[r2SCAN+rVV10] polar Pca2₁ phase of Hf0.5Zr0.5O2 with 3.12 cat.% Ce, zero stress, single Zr16Hf15CeO64 SQS, homogeneous polarization switching via the tetragonal phase: mean distance moved by the anions relative to the cations = 0.567 angstrom, effective charge of an anion over its travel = -1.96 e
[r²SCAN] interstitial H in amorphous InGaZnO4, charge -1, as a hydroxyl whose O is bonded to Ga at 1.96 Å, Zn at 2.15 Å, In at 2.63 Å, with the next O 2.89 Å from H (remark: a learned potential made the glass; this method's wavenumbers just missed their lab check): harmonic wavenumber of the O–H stretching mode = 3759 cm-1, R_O-H = 0.965 angstrom, QTAIM charge of H = 0.58 e